RuSn4 in Ccce
functional: MS0
remark: doubtful
density of states within about 0.2 eV of the Fermi level: 0.445 states/eV per atom

BaNbRhO6 in P312, (11-20) surface, 10.5 Å film
functional: DFT-PBEsol
remark: doubtful: the cells may be in different spin or electronic states, so their differences needn't come from the stated change
net moment: 0.00 μB/atom

La2Rh4AgSb3 in P-4m2
functional: N12
density of states within about 0.4 eV of the Fermi level: 0.689 states/eV per atom

Mg2Sc2Au2AgZn in P-4m2, neutral Au-site vacancy (site 2 of 2), 32-atom cell
functional: mBEEF
density of states within about 0.4 eV of the Fermi level: 0.523 states/eV per atom

VAgAl2 in P4/mmm
functional: AM05
density of states within about 0.4 eV of the Fermi level: 0.508 states/eV per atom

NiAl5(1 1 0) surface in P4/mmm, 3.9 Å film
functional: MACE-MPA-0 (machine-learned potential)
surface energy: 1.12 J/m2

Ba3Ag2Sn2(0 1 0) surface in C2/m, 12.4 Å film
functional: r²SCAN+SOC
density of states within about 0.2 eV of the Fermi level: 0.533 states/eV per atom

Ca3Au2Ga7 in C2/m, Hf substituting for Ca (16-fold site), 1 in 9
functional: DFT-PBEsol
substitution energy: 0.74 eV